Simulation summary

With LDA, we obtain for NbV2B3 (I4/mmm) (remark: doubtful: the cell and its end members may not have kept one structure) an E_mix (ref. VB and NbB, both Fm-3m) of 71.82 meV per atom.